Formula, Symmetry, System, Method, Remark, Result
low-density amorphous InGaZnO4 (4.75 g/cm³), -, "O vacancy holding two H (charge +1; as H2; the missing O was bonded to 1 Ga and 2 Zn; nearest metals Ga at 1.8 Å, Zn at 2.6 Å, Zn at 2.8 Å, In at 3.1 Å and Ga at 3.7 Å)", LAK on r2SCAN geometries, not checked against measurements; a learned potential made the glass; the structure isn't a minimum in HSE06; this form is never the stable one in HSE06, "In, Ga and H hyperfine-induced ESR width (SD of the full spectrum about its centre) 121.1 mT; root-mean-square width of the entire electron spin resonance spectrum arising from indium, gallium and hydrogen hyperfine interactions (neglecting the nucleus that broadens it most) 3.9 mT; spin PR (fraction of the ~170-atom supercell) 0.025"
loss of CO from Ir(CO)3(NO) to give Ir(CO)2(NO) in the gas phase, -, -, ωB97M-V//ωB97X-D3(BJ), not checked against measurements, "bond strength (BDE, 0 K) 1.24 eV"
gaseous PtH⁻, -, "singlet, anion of: platinum monohydride", ωB97X-D3(BJ), -, net Hirshfeld charge on the Pt atom -0.85 e; net Hirshfeld charge on the H atom -0.15 e
"amorphous Si3N4 film surface with NH2 and NH site densities of 4.3 and 4.3 nm⁻², respectively", -, "(cyclopentadienyl)tris(dimethylamido)hafnium adsorbed on a full inhibitor layer of acetylacetone (enol) (bound by Hacac + NH2* → C5H7O2* + NH3; 3.4 per nm²), A = 1.16 nm², P = 10 Pa", transition-state theory on optB88-vdW//r2SCAN+rVV10, not checked against measurements; one patch of a glass that a learned potential made; the slab has a lower form; with estimated vibrations, "log10 θeq of the intact molecule at 250 °C, neglecting reactions -9.0"
the gas-phase dissociation Sn(O2CH)2 → Sn(O2CH) + O2CH, -, -, PBE0-D3(BJ)//ωB97X-D3(BJ), not checked against measurements, "bond strength (BDE, 0 K) 4.07 eV"
gas-phase oxidative addition RhCp + HI → RhHCpI, -, -, ωB97X-D3(BJ), -, "ΔS‡(298 K, 1 bar) from separated reactants on the triplet surface -107.2 J/(mol K); ZPE(TS) − ZPE(separated reactants) for the triplet channel 1.6 kJ/mol"
Ru(C2H5)F4(a) → RuF4(a) + C2H5(a) on the ruthenium (0001) surface, -, -, r2SCAN+rVV10//rev-vdW-DF2, the same calculation in rev-vdW-DF2 missed its lab check; the saddle has no imaginary mode on a rigid slab; further bonds break past the saddle, "forward barrier Ea,fwd, referenced to the adsorbed reactant 0.37 eV"
clean (100)-oriented TiN surface, -, "W(CO)6 adsorbed, surface cell area 1.16 nm²", RPBE//r2SCAN+rVV10, not checked against measurements, energy change on adsorption of the intact molecule (negative if bound) 0.78 eV
4H-carborundum, -, "Gd_Si defect, polytype 4H, cubic (k) Si site, charge state -1, direction-averaged, carrier scattering of phonons omitted", HSE06 (partly with r2SCAN force constants) + T-matrix and Boltzmann transport, "the same calculation in r2SCAN missed its lab check on dopants that give free carriers; the defect's scattering is probably a little low; rough, as it's largely extrapolated to long waves; from a small supercell, whose images affect the defect strongly", lattice thermal conductivity at 300 K for a defect concentration of 1 × 10²¹ cm⁻³ 37.3 W m-1 K-1
amorphous Nb2O5, -, "reaction Nb-O + H2O → Nb-OH + H-O of one molecule with one Nb-O bond, at one 1.86 Å bond picked for a low transition state and for a low product, with the attacked Nb bonded to 5 O, and the leaving O to 2 Nb at an angle of 110° to the bond", r2SCAN on r2SCAN+rVV10 geometries, the same calculation in r2SCAN+rVV10 missed its lab check on reaction energies; a learned potential made the glass; other bonds change too; the search is unsure in glasses with a metal; the attacked bond doesn't fully break; counted from a lower form of the glass, E(product) − E(empty glass) − E(free molecule) -1.12 eV
aluminium nitride (AlN), P6_3mc, "Mg replacing Al at a mixed edge–screw threading dislocation with an a+c Burgers vector, Burgers vector b = 1/3⟨11-23⟩, ξ ∥ [0001], glide plane (1-100), most stable core structure found, defect spacing of 10.0 Å along the dislocation line", HSE06 on r2SCAN geometries, not checked against measurements, "most stable charge state at the dislocation core with the Fermi level at mid-gap -1 e; equilibrium charge state q in the bulk for EF = E_VBM + Eg/2 -1 e; ε(+1/-1) − E_VBM,bulk at the core 1.96 eV; charge transition level ε(0/-1) in the bulk, relative to the VBM 0.65 eV"
"amorphous mixed oxide of indium, gallium and zinc in the atomic proportions 1:2:1", -, "Ga atom (bonded to 5 O; 3.16 Å from the defect) at interstitial H (charge -1; as H on metal; nearest metals Ga at 1.7 Å, Zn at 1.7 Å, Ga at 2.5 Å, Zn at 2.7 Å and Ga at 3.0 Å)", LAK on r2SCAN geometries, such values missed their lab check; a learned potential made the glass; usually not the lowest form at this charge; includes a lasting rearrangement of the glass, gallium-71 quadrupolar coupling C_Q 16.9 MHz
gas-phase reaction ZnI2 + H2S → ZnI(SH) + HI, -, -, CCSD(T)//PBE0-D3(BJ), not checked against measurements, ΔH(298 K) of reaction 53.7 kJ/mol
unsupported ultrathin film of rutile-phase TiO2 (P42/mnm) consisting of 10 cation planes parallel to (001), -, nothing adsorbed on either face, r2SCAN+rVV10, the same calculation in HSE06 missed its lab check; the k-mesh can miss a band edge, ionization energy from the bulk VBM averaged over both surfaces 5.96 eV
CH3C(CH)CH2* → CH3C(CH)CH* + H* on the Si-terminated Mo3Si(110) surface, -, -, optB88-vdW//rev-vdW-DF2, the same calculation in rev-vdW-DF2 missed its lab check, "forward barrier Ea,fwd, referenced to the adsorbed reactant 0.58 eV"
SiGe (F-43m) with B on 1.56% of the Si sites (3.7×10²⁰ cm⁻³), -, "ordered alloy, periodic array of neutral dopants, at the undoped r2SCAN lattice, no spin-orbit coupling", LAK on r2SCAN geometries, not checked against measurements, depth of EF below the valence-band edge for rigid undoped-host bands with the same hole count 0.187 eV; density of states at EF with the host bands unperturbed and EF shifted to give the same hole concentration 3.1e+21 per eV per cm³